Simulation summary

SrIr4Ga2Ge4 (I-42m) / PBEsol / frequency of the lowest Γ-point optical mode (negative values denote imaginary frequencies): 72.11 cm-1
C4 Nb1 Si2 W1 (P3m1) / PET-OMat-S (machine-learned potential) / frequency of the lowest Γ-point optical mode (negative values denote imaginary frequencies): 79.01 cm-1
F6 Ge1 K2 Mn1 (R3̄) / r2SCAN / frequency of the lowest Γ-point optical mode (negative values denote imaginary frequencies): -25.13 cm-1
Mg4 O5 V1 (I4/m) / SevenNet-l3i5 (machine-learned potential) (remark: not the ground state) / frequency of the lowest Γ-point optical mode (negative values denote imaginary frequencies): 211.2 cm-1
Cu1 Ga1 Si2 Sr1 (I4̄m2) / PBEsol / frequency of the lowest Γ-point optical mode (negative values denote imaginary frequencies): -47.54 cm-1
Ag1 Cu5 (P4/mmm) / EAM (force field) / frequency of the lowest Γ-point optical mode (negative values denote imaginary frequencies): 77.94 cm-1
SrAg4Ge2 (Cmmm) / PET-OMat-S (machine-learned potential) / frequency of the lowest Γ-point optical mode (negative values denote imaginary frequencies): 54.51 cm-1
Zr3C (R-3m) / PET-MAD-S 1.6 (machine-learned potential) / frequency of the lowest Γ-point optical mode (negative values denote imaginary frequencies): 65.06 cm-1
AuAsTe (Pca21) / rVV10 / frequency of the lowest Γ-point optical mode (negative values denote imaginary frequencies): 22.52 cm-1
Ca4 O5 Sr1 (C2/m) / PBEsol / frequency of the lowest Γ-point optical mode (negative values denote imaginary frequencies): 130.3 cm-1
In6 Ti5 (Immm) / PBEsol / frequency of the lowest Γ-point optical mode (negative values denote imaginary frequencies): 38.04 cm-1
Al1 La3 O1 (Cmcm) / PBEsol / frequency of the lowest Γ-point optical mode (negative values denote imaginary frequencies): 62.32 cm-1
Ba4 P1 Pt1 (C2/c) / PBEsol / frequency of the lowest Γ-point optical mode (negative values denote imaginary frequencies): 29.97 cm-1
Sn2 Sr1 Zn1 (P2₁/m) / PET-MAD-S 1.6 (machine-learned potential) / frequency of the lowest Γ-point optical mode (negative values denote imaginary frequencies): 48.34 cm-1
S6 Sn2 Zr1 (P3̄1m) / PET-OMAD-S+D3(BJ) (machine-learned potential) / frequency of the lowest Γ-point optical mode (negative values denote imaginary frequencies): 45.76 cm-1
Au2 Ga1 La1 Si1 (P4/nmm) / PET-MAD-S 1.6 (machine-learned potential) / frequency of the lowest Γ-point optical mode (negative values denote imaginary frequencies): 51.14 cm-1
Au1 Ba1 In1 Zn1 (R3m) / PBEsol / frequency of the lowest Γ-point optical mode (negative values denote imaginary frequencies): 62.29 cm-1
Al2 Nb1 Pt3 (P4/mmm) / PBEsol / frequency of the lowest Γ-point optical mode (negative values denote imaginary frequencies): 49.13 cm-1
MgCuP (F-43m) / PET-OMat-S (machine-learned potential) / frequency of the lowest Γ-point optical mode (negative values denote imaginary frequencies): 120.3 cm-1
Br2 Sr2 Te1 (R3̄m) / SevenNet-l3i5+D3(BJ) (machine-learned potential) / frequency of the lowest Γ-point optical mode (negative values denote imaginary frequencies): 48.89 cm-1
Ba5 Mg1 Sr4 (P4/mmm) / PBEsol / frequency of the lowest Γ-point optical mode (negative values denote imaginary frequencies): 21.48 cm-1
La4 Sc1 (I4/mmm) / PET-OMat-S (machine-learned potential) / frequency of the lowest Γ-point optical mode (negative values denote imaginary frequencies): 47.82 cm-1
K1 Na1 Se2 Zn1 (C2/c) / PBEsol / frequency of the lowest Γ-point optical mode (negative values denote imaginary frequencies): 42.94 cm-1
Co2 Ni8 Zn1 (C2/m) / PET-OMat-S (machine-learned potential) / frequency of the lowest Γ-point optical mode (negative values denote imaginary frequencies): 145.0 cm-1
Cu1 Ga2 Hf2 (P4/mbm) / PET-OMAD-S (machine-learned potential) / frequency of the lowest Γ-point optical mode (negative values denote imaginary frequencies): 39.82 cm-1
Mg1 S3 Y2 (I4/mmm) / PBEsol / frequency of the lowest Γ-point optical mode (negative values denote imaginary frequencies): 89.12 cm-1
Mo1 O6 Ti1 V1 (P4₂nm) / MACE-MPA-0 (machine-learned potential) (remark: doubtful: it relaxed to a cell whose proportions differ from the given one's by over 8%) / frequency of the lowest Γ-point optical mode (negative values denote imaginary frequencies): 62.49 cm-1
In2 Mg1 Rh3 (P4/mmm) / PBEsol / frequency of the lowest Γ-point optical mode (negative values denote imaginary frequencies): 91.15 cm-1
NiAu2Sn4 (C2/m) / PET-OMat-S (machine-learned potential) / frequency of the lowest Γ-point optical mode (negative values denote imaginary frequencies): 36.41 cm-1
HfZr2N (Cmc21) / PBEsol / frequency of the lowest Γ-point optical mode (negative values denote imaginary frequencies): 79.68 cm-1
H1 I1 O1 Sr1 (P6₃mc) / PBEsol / frequency of the lowest Γ-point optical mode (negative values denote imaginary frequencies): 26.34 cm-1
Co1 Mn2 V3 (P4/mmm) / SevenNet-0 (machine-learned potential) / frequency of the lowest Γ-point optical mode (negative values denote imaginary frequencies): 77.54 cm-1